We ran DFT (PBEsol) on Zr2N [P42/mnm] and found that its density of states within about 0.2 eV of the Fermi level is 0.500 states/eV per atom. We ran DFT-LDA on trigonal InAlN₂ [P3m1, #156] (uniaxial strain ε = -3% along [0001]) and found that its hole mass (harmonic mean over directions) is 0.503 m_e. When cubic YSn₃ [Fm-3m, #225] (same cell size and shape as YCd₃) is calculated with WC, the density of states within about 0.2 eV of the Fermi level is 0.738 states/eV per atom. We ran PET-OMat-S (machine-learned potential) on Li6NBi [P-6m2] and found that its lowest optical phonon at the zone centre (negative if imaginary) is -218.2 cm⁻¹. When triclinic Zr₃Se₂S₄ [P-1, #2] ((001)-plane biaxial strain: +0.5%) is calculated with PBE+D3(BJ), the calculated band gap is 0.4 eV. When phenacite-type Ge₃N₄ (uniaxial strain ε = +1.5% along [1-100]) is calculated with DFT (PBEsol), the calculated smallest direct gap is 2.040 eV. We ran PBE0@PBE on CdZn3S3Se [P3m1] and found that its calculated band gap is 3.2 eV. When monoclinic W₃MoGe₂Si₆ [C2/m, #12] (-3% equibiaxial strain in (100), other strain components zero) is calculated with SCAN, the density of states within about 0.4 eV of the Fermi level is 0.114 states/eV per atom. When cubic TiRu [Pm-3m, #221] (same cell size and shape as TiCo) is calculated with TPSS, the density of states within about 0.2 eV of the Fermi level is 0.248 states/eV per atom and the mean Fermi velocity is 7.931 10⁵ m/s. When trigonal ScGe₂SbSe₅ [P3m1, #156] (-2.25% equibiaxial strain in (0001), other strain components zero) is calculated with rev-vdW-DF2, the energy relative to the unstrained cell is 10.13 meV/atom and the mean in-plane stress, positive in tension is -3.068 GPa. We ran r2SCAN meta-GGA on Ru4Ge3Si [R3] (+2% biaxial strain in the (0001) plane) and found that its volume is 14 Å³ per atom. We ran PBE+D3(BJ) on orthorhombic WMoTe₄ [Pmn2₁, #31] ((001)-plane biaxial strain: +0.5%) and found that its density of states within about 0.4 eV of the Fermi level is 0.332 states/eV per atom, its energy relative to the unstrained cell is 0.575 meV/atom and its mean in-plane stress, positive in tension is 0.761 GPa. When olivine-type LiMnAsO₄ (uniaxial strain ε = -0.5% along [001]) is calculated with DFT (PBE) (remark: not the ground state), the lattice constant a is 10.85 Å, the lattice constant b is 6.223 Å, the lattice constant c is 4.950 Å, the density is 3.990 g/cm³, the mean distance to the nearest neighbour is 1.842 Å and the shortest distance from As to its first shell of neighbours is 1.699 Å. We ran DFT-LDA on WReS4 [P-6m2] (on the lattice of WReSe4) and found that its density of states within about 0.2 eV of the Fermi level is 0.455 states/eV per atom. When Mg4CBr4 [I4/mmm] (at 1.5 GPa) is calculated with r2SCAN meta-GGA, the volume is 19 Å³ per atom. We ran DFT (PBE) on delafossite AuAlO₂ [R-3m, #166] and found that its hole mass (harmonic mean over directions) is 0.454 m_e, its shear modulus (Hill average) is 72.23 GPa, its Young's modulus (Hill average) is 190.2 GPa, its elastic constant C11 is 291.8 GPa and its elastic constant C12 is 92.10 GPa. When trigonal LiTi₃Se₆ [P-3m1, #164] (same cell size and shape as LiTi₃S₆) is calculated with PBE+D3(BJ), the density of states within about 0.2 eV of the Fermi level is 0.390 states/eV per atom. We ran HSE06@PBE on orthorhombic InGaAl₂N₄ [Pmm2, #25] and found that its calculated smallest direct gap is 2.973 eV. When AgLi3H8N4 [I-4] (-1.5% biaxial strain in the (001) plane) is calculated with DFT (PBEsol), the strain normal to the (001) plane is 0.880 %. We ran DFT (PBEsol) on tetragonal W₂CoCu [P4/mmm, #123] and found that its volume is 13 Å³ per atom. When orthorhombic AlTaO₄ [Cmmm, #65] is calculated with DFT (PBEsol), the density is 7.269 g/cm³, the mean distance to the nearest neighbour is 1.942 Å, the lattice constant a is 6.390 Å, the lattice constant b is 6.517 Å, the lattice constant c is 2.983 Å and the mean distance from the Al site to its 6 nearest neighbours is 1.935 Å. Experiment gives AlTaO4 (alumotantite, Pbcn) a density of 7.47 g/cm³. When a sheet of SnGaSbSe4 is calculated with LDA (VWN), the calculated smallest direct gap is 0.606 eV. When SnSiO4 [C2221] is calculated with MACE-MPA-0+D3(BJ) (machine-learned potential), the shear modulus (Hill average) is 13.53 GPa, the Young's modulus (Hill average) is 27.42 GPa, the Poisson's ratio (Hill average) is 0.013, the longitudinal speed of sound in a polycrystal is 2.739 km/s, the transverse speed of sound in a polycrystal is 1.924 km/s and the elastic Debye temperature is 246.9 K. When monoclinic InSe [C2/m] is calculated with rev-vdW-DF2, the formation energy is -0.5 eV per atom. In the lab, InSe (phase not stated) shows a formation enthalpy of -118 kJ/mol (298.15 K).